cubic Fe<sub>3</sub>Mn [Pm-3m, cubic]
functional: r²SCAN
incompressibility: 155 GPa

orthorhombic AlSc<sub>3</sub>O<sub>6</sub> [Cmc2<sub>1</sub>, orthorhombic], (110) slab
functional: r²SCAN
surface energy per unit area: 1.0 J/m2

monoclinic ScNdI<sub>3</sub> [C2/m, monoclinic]
functional: r²SCAN+rVV10
elastic shear modulus: 8 GPa
elastic modulus (E): 21 GPa

monoclinic CsSb<sub>5</sub>S<sub>8</sub> [Cm, monoclinic]
functional: an optimally tuned hybrid with spin-orbit coupling
computed electronic band gap: 1.5 eV

orthorhombic Cu<sub>3</sub>GdSr<sub>2</sub>O<sub>7</sub> [Pmmm, orthorhombic]
functional: r²SCAN+U
elastic shear modulus: 57 GPa
elastic modulus (E): 150 GPa

antiperovskite Er3TlC [Pm-3m]
functional: r²SCAN
average volume per atom: 23 Å³/atom

tetragonal RhSr<sub>2</sub>O<sub>4</sub> [I4/mmm, tetragonal]
functional: r²SCAN
crystal density: 5.93 g/cm^3
decomposition energy ΔE<sub>d</sub> (compound minus competing phases): 13 meV/atom
DOS at E<sub>F</sub>: 0.30 per eV per atom

tetragonal Ga<sub>2</sub>SiTe [P-4m2, tetragonal]
functional: r²SCAN
average volume per atom: 26 Å³/atom

monoclinic Cd<sub>3</sub>Se<sub>2</sub>S [Cc, monoclinic]
functional: r²SCAN
a-axis lattice thermal conductivity at 300 K (r2SCAN, phonon BTE): 7.03 W m-1 K-1
lattice thermal conductivity along the b axis at 300 K (BTE, r2SCAN): 6.24 W m-1 K-1
κ<sub>ph</sub> ∥ c (300 K, BTE, r2SCAN): 6.99 W m-1 K-1
phonon mean free path at 50% cumulative lattice thermal conductivity at 300 K (BTE, r2SCAN): 222.7 nm
isotopically pure average lattice thermal conductivity at 300 K (r2SCAN, BTE): 6.82 W m-1 K-1
τ<sub>4ph</sub>⁻¹/τ<sub>tot</sub>⁻¹ for heat-carrying modes (r2SCAN-BTE, T = 300 K): 36.9 %

orthorhombic Zn<sub>6</sub>Rh [Cmmm, orthorhombic]
functional: vdW-DF-cx
formation energy per atom: -0.2 eV per atom

monoclinic GaInAg<sub>2</sub>O<sub>4</sub> [P2/m, monoclinic], bands: hse06, direction: fastest, kelvin: 600, field: 100, length: 50, mass: 0.4
functional: ensemble Monte Carlo (on r²SCAN's valleys corrected by HSE06, with an input set by hand)
remark: with an input chosen by hand
peak drift velocity v<sub>p</sub> of electrons at 600 K: 1.43 10⁷ cm/s
field E at which electron v<sub>d</sub> reaches 90% of v<sub>max</sub> at 600 K: 300 kV/cm
drift velocity of electrons at 600 K in an electric field of 100 kV/cm: 0.48 10⁷ cm/s
average energy per electron at 600 K in an electric field of 100 kV/cm: 0.091 eV
electron ⟨v⟩ over the first 50 nm travelled at F = 100 kV/cm and T = 600 K: 0.46 10⁷ cm/s
electron drift mobility in the field direction from Monte Carlo simulation at 600 K: 52 cm²/(V s)

hexagonal ZnZr<sub>6</sub>Te<sub>2</sub> [P-62m, hexagonal]
functional: r²SCAN
formation energy per atom: -0.6 eV per atom